DFT results

rev-vdW-DF2 gives monoclinic I6 Se1 Sr6 Te2 (C2/m) a formation energy referenced to the R-3m phases of Sr2TeI2 and Sr2SeI2 of 4.539 meV per atom.